Calculated properties

## ordered Mg0.25Cd0.75S0.75Te0.25 (No. 8), V_S^{0} defect (site 4 of 6), 32-atom cell, μ_i = μ_i(pure element)
r2SCAN+D4 results
defect formation energy: 3.04 eV

## ordered Ga0.5Al0.5As0.125Sb0.875 (No. 1), Ga_Al^{0} defect (site 4 of 4), 32-atom cell, μ_i = μ_i(pure element)
HSE06 results
remark: doubtful: it includes the strain energy of another functional's geometry
defect formation energy: 0.14 eV

## IrRh5S8 (No. 119), C_i^{0} defect, 28-atom cell, μ_i = μ_i(pure element)
PBEsol results
remark: doubtful
defect formation energy: 2.70 eV

## Mn5B3 (Fmmm), neutral B vacancy (10-fold site), 32-atom cell, Mn-rich
r2SCAN+rVV10 results
defect formation energy: 1.92 eV